DFT results

When LaYNi4As4 [No. 123] is calculated with r²SCAN, from the optical spectrum, the free-carrier plasma frequency ωp is 4.20 eV.

When molybdenum dioxide [No. 88] is calculated with r²SCAN, from the optical spectrum, the free-carrier plasma frequency ωp is 2.43 eV.

When Ti7Ge2N10 [P-3m1] is calculated with r²SCAN, from the optical spectrum, the free-carrier plasma frequency ωp is 4.17 eV.

When InAl2S4 [No. 227] is calculated with r²SCAN, from the optical spectrum, the free-carrier plasma frequency ωp is 3.45 eV.

We ran r²SCAN, from the optical spectrum on Li15MgCu8Sn8 [No. 216] and found that its free-carrier plasma frequency ωp is 6.30 eV.

We ran r²SCAN+rVV10, from the optical spectrum on Ga2TaO3 [No. 162] and found that its free-carrier plasma frequency ωp is 6.05 eV.

We ran r²SCAN, from the optical spectrum on CaLaO2 [No. 227] and found that its free-carrier plasma frequency ωp is 3.66 eV.

We ran r²SCAN, from the optical spectrum on Ga7N6 [R3m] and found that its free-carrier plasma frequency ωp is 2.88 eV.